Simulation summary

* monoclinic ZrTi2NiSi4 (space group Pm), Hf_Zr, 1 of 4 replaced: HSE06 (remark: doubtful: it includes the strain energy of another functional's geometry) ΔE_sub 0.28 eV
* cubic Mg2C (space group Fm-3m), Nb_Mg, 1 of 32 replaced: MACE-MPA-0 (machine-learned potential) ΔE_sub -1.07 eV
* In5GaP4Sb2 (space group Cm), Mg substituting for In (site 2 of 5), 1 in 15: PET-MAD-S 1.6+D3(BJ) (machine-learned potential) ΔE_sub -0.11 eV
* orthorhombic ordered In0.75Al0.25P0.5As0.5 (space group Amm2), Ge_As, 1 of 8 replaced: PBEsol ΔE_sub 1.37 eV
* orthorhombic Y3ZrAs4 (space group Cmmm), P_As (next to 4 Y and 2 Zr), 1 of 16 replaced: r2SCAN ΔE_sub -0.15 eV
* Ta5Si3 (space group Fmmm), Mn substituting for Si (10-fold site), 1 in 12: PBEsol ΔE_sub 2.20 eV
* monoclinic ZrPt3S3Se5 (space group Pm), P_S (next to 2 Pt and 1 Zr), 1 of 6 replaced: SOGGA11 (remark: doubtful: it includes the strain energy of another functional's geometry) ΔE_sub 1.46 eV
* trigonal Zr3IrRhAuZn3 (space group P3), Ag_Ir, 1 of 6 replaced: r2SCAN+rVV10 (remark: doubtful: it includes the strain energy of another functional's geometry) ΔE_sub 1.75 eV
* tetragonal Y2PtN2 (space group I4/mmm), O_N, 1 of 10 replaced: MACE-MPA-0 (machine-learned potential) ΔE_sub -2.88 eV
* A15 Mo3Sn (space group Pm-3n), Ta_Mo, 1 of 24 replaced: PBEsol ΔE_sub -0.39 eV
* orthorhombic Sr4Fe4O11 (space group Cmmm), S_O (site 1 of 3), 1 of 22 replaced: SCAN+rVV10 (remark: not the ground state; doubtful: it includes the strain energy of another functional's geometry) ΔE_sub 3.44 eV
* tetragonal Ga7As2Sb5 (space group I-4m2), Ge_Sb (site 3 of 3), 1 of 10 replaced: PBEsol ΔE_sub 0.45 eV
* orthorhombic ordered Sc0.25In0.5Al0.25N (space group Amm2), Mg_Sc, 1 of 4 replaced: MS-B86bl (remark: doubtful: it includes the strain energy of another functional's geometry) ΔE_sub 3.44 eV
* trigonal Hf2SnS5Se (space group P3m1), Br_Se, 1 of 4 replaced: HSE06+D3(BJ) (remark: doubtful: it includes the strain energy of another functional's geometry) ΔE_sub -0.02 eV
* tetragonal HfRh4Zn2Si (space group P4/mmm), Al_Si, 1 of 4 replaced: PBEsol ΔE_sub -0.39 eV
* tetragonal La2Ir4CuP3 (space group P-4m2), Sb_P (5-fold site), 1 of 9 replaced: r2SCAN ΔE_sub 1.12 eV
* Zr5Sn3Si (space group P63/mcm), As substituting for Sn, 1 in 12: HSE06 (remark: doubtful: it includes the strain energy of another functional's geometry) ΔE_sub -0.89 eV
* tetragonal FeIr3 (space group P4/mmm), Sb_Ir (site 2 of 2), 1 of 24 replaced: MACE-MPA-0 (machine-learned potential) ΔE_sub 0.89 eV
* tetragonal Pd4AgZn5 (space group P4/mmm), Mg_Ag, 1 of 4 replaced: PBEsol ΔE_sub -0.05 eV
* tetragonal Mg2TiIr5B2 (space group P4/mbm), Ta_Ti, 1 of 4 replaced: BEEF-vdW (remark: doubtful: it includes the strain energy of another functional's geometry) ΔE_sub 0.66 eV
* ScAgSe2 (space group R3m), As substituting for Se (6-fold site), 1 in 14: PBEsol ΔE_sub 1.54 eV
* monoclinic SrYF5 (space group C2/c), H_F (2-fold site), 1 of 20 replaced: HSE06 ΔE_sub 5.19 eV
* monoclinic ordered Sc2S0.5Se2.5 (space group C2/m), Br_Se (site 1 of 3), 1 of 15 replaced: r2SCAN ΔE_sub -0.33 eV
* orthorhombic CaCu2O3 (space group Pmmn), Bi_Ca, 1 of 8 replaced: r2SCAN+SOC (remark: doubtful: it includes the strain energy of another functional's geometry) ΔE_sub 5.05 eV
* triclinic Fe3Co3Ni (space group P1), Cu_Co (next to 4 Co, 6 Fe and 4 Ni), 1 of 12 replaced: PBEsol ΔE_sub 0.27 eV
* gamma-WO3, Re_W (site 1 of 2), 1 of 8 replaced: r2SCAN (remark: doubtful: it includes the strain energy of another functional's geometry) ΔE_sub 3.00 eV
* tetragonal ordered Sc3In0.5Ga0.5 (space group P4/mmm), Sn_Ga, 1 of 4 replaced: PBEsol ΔE_sub -0.50 eV
* Rb2LiInF6 (space group Fm-3m), Tl substituting for Rb, 1 in 8: MACE-MPA-0 (machine-learned potential) ΔE_sub 2.19 eV
* Mg4IrPtSn2 (space group P-6m2), Mn substituting for Ir, 1 in 4: PBEsol (remark: doubtful) ΔE_sub 2.34 eV
* tetragonal Rb2VCl5Br (space group I4mm), Ta_V, 1 of 4 replaced: MACE-MPA-0 (machine-learned potential) ΔE_sub -1.62 eV
* monoclinic Sc5Pd4Si6 (space group C2/m), Mg_Sc (12-fold site), 1 of 10 replaced: r2SCAN+D3(BJ) ΔE_sub 1.83 eV
* orthorhombic MgPdNiO4 (space group Imma), Pt_Pd, 1 of 4 replaced: BLYP (remark: doubtful: it includes the strain energy of another functional's geometry) ΔE_sub -0.41 eV